Simulation summary

PBEsol predicts that Cd substituting for Mg (next to 4 Hf and 8 In) in Mg3HfIn4 in C2/m (1 in 12) has a DOS near E$_{F}$ (about ±0.4 eV) of 0.475 states/eV per atom.
r²SCAN predicts that aluminum substituting for iron (Al$_{Fe}$) in triclinic Cs$_{4}$FeO$_{3}$ in P-1 (site fraction 1/4) has a substitution energy of -2.22 eV.
PBEsol gives neutral interstitial carbon (C$_{i}$) in orthorhombic V$_{5}$Co in Cmmm (36-atom host supercell, Co-rich regime) an E$_{f}$ of -0.64 eV.
PBEsol predicts that neutral silicon on the tin site (Si$_{Sn}$) (site 1 of 7) in triclinic ordered Sn$_{0.4375}$Si$_{0.0625}$Ge$_{0.5}$ in P1 (relative to the pure elements, supercell of 32 atoms) has an E$_{f}$ of 0.33 eV.
vdW-DF-C09 gives the (110) face of cubic Ti$_{2}$CrCo in Fm-3m (slab thickness = 6.3 Å) (remark: doubtful: it includes the strain energy of another functional's geometry) an E$_{surf}$ of 2.87 J m-2.
HSE06 predicts that a neutral oxygen vacancy (V$_{O}$) in cubic La$_{3}$ZrO in Pm-3m (40-atom host supercell) has a DOS near E$_{F}$ (about ±0.4 eV) of 0.880 states/eV per atom.
r2SCAN+SOC gives the (010) face of orthorhombic Pd$_{3}$CuZn in Cmcm (slab thickness = 8.3 Å) an E$_{surf}$ of 1.67 J m-2.
HSE06 predicts that Mg2PdBi in P4/mmm has a DOS near E$_{F}$ (about ±0.4 eV) of 0.316 states/eV per atom.
r²SCAN predicts that the (101) face of tetragonal Rb$_{2}$Hg$_{2}$SnI$_{4}$ in I4/mmm (slab thickness = 18.8 Å) has an E$_{surf}$ of 0.10 J m-2.
MGGAC gives a neutral gallium vacancy (V$_{Ga}$) in rhombohedral TiCoPtGa in R3m (32-atom host supercell) a DOS near E$_{F}$ (about ±0.4 eV) of 0.450 states/eV per atom, an electron spin polarization in an energy window around E$_{F}$ of -1.70 %, a cell spin magnetic moment of 1.373 μ_B and a largest single-site spin moment (m$_{max}$) of 1.745 μ_B.
r2SCAN+rVV10 gives a neutral nitrogen vacancy (V$_{N}$) in tetragonal HfZrN$_{2}$O in I4mm (relative to the pure elements, supercell of 25 atoms) an E$_{f}$ of 4.49 eV.
PBEsol predicts that iodine substituting for tellurium (I$_{Te}$) (site 3 of 3) in monoclinic Cu$_{2}$SiTe$_{3}$ in Cc (site fraction 1/18) has a substitution energy of 0.57 eV.
r²SCAN gives a neutral Ir vacancy (site 3 of 3) in La2Ir4AsP3 in P-4m2 (30-atom cell) an average outward displacement of the defect's nearest neighbors of 0.029 Å and a maximum change in position of a host atom of 0.239 Å.
SevenNet-l3i5 (machine-learned potential) predicts that tetragonal Ta$_{3}$AgAu in I4mm has a θ$_{D}$ from elastic constants of 194.5 K.
LDA gives a neutral tantalum vacancy (V$_{Ta}$) in monoclinic scandium orthotantalate (ScTaO$_{4}$) in P2/m (relative to the pure elements, supercell of 24 atoms) (remark: doubtful: it includes the strain energy of another functional's geometry) an E$_{f}$ of 14.43 eV.
r²SCAN predicts that As substituting for Si (site 9 of 9) in Ge7Si9 in Cm (1 in 27) (remark: doubtful: the k-mesh, or the interpolation on it, may be too coarse) has a cell parameter a of 13.00 Å, a b-axis lattice constant of 3.935 Å and a lattice parameter c of 13.50 Å.
PBEsol gives neutral astatine on the phosphorus site (At$_{P}$) in rhombohedral Sr$_{2}$PAt in R-3m (relative to the pure elements, supercell of 28 atoms) (remark: doubtful) an E$_{f}$ of 0.99 eV.
r²SCAN gives a neutral Ga-on-Sc antisite (site 3 of 4) in Sc7GaN8 in C2/m (32-atom cell, from the pure elements) an E$_{f}$ of 4.52 eV.
r²SCAN predicts that a neutral nickel vacancy (V$_{Ni}$) (next to 8 Al and 6 Ni) in tetragonal Ni$_{3}$CuAl$_{2}$ in P4/mmm (24-atom host supercell) (remark: doubtful: the average over energy may be far from the value at the Fermi level itself, and can even change the other way) has a DOS near E$_{F}$ (about ±0.4 eV) of 0.447 states/eV per atom.
HSE06 gives monoclinic ordered ZnSe$_{0.25}$Te$_{0.5}$S$_{0.25}$ in Cm a computed energy band gap of 1.96 eV.
r²SCAN predicts that the (11-20) face of rhombohedral Mg$_{2}$Pb$_{2}$SnS$_{5}$ in R-3m (slab thickness = 7.9 Å) (remark: doubtful: it includes the strain energy of another functional's geometry) has an E$_{surf}$ of 0.23 J m-2.
LDA+U gives oxygen substituting for nitrogen (O$_{N}$) (site 6 of 7) in tetragonal HfTi$_{3}$Cr$_{3}$N$_{7}$ in I4mm (doped with 14.3% oxygen) (remark: not the ground state) a DOS near E$_{F}$ (about ±0.4 eV) of 0.368 states/eV per atom, an electron spin polarization in an energy window around E$_{F}$ of 19.14 %, a cell spin magnetic moment of 9.174 μ_B and a largest single-site spin moment (m$_{max}$) of 3.412 μ_B.
HSE06 predicts that neutral platinum on the antimony site (Pt$_{Sb}$) (next to 2 Ni, 1 Pt and 1 Sb) in monoclinic PtNiSb$_{4}$ in P2/m (24-atom host supercell) has a DOS near E$_{F}$ (about ±0.4 eV) of 0.299 states/eV per atom.
r²SCAN predicts that a neutral mercury vacancy (V$_{Hg}$) in tetragonal ordered Cd$_{0.25}$Hg$_{0.25}$Zn$_{0.5}$S in P-42m (relative to the pure elements, supercell of 32 atoms) has an E$_{f}$ of 2.94 eV.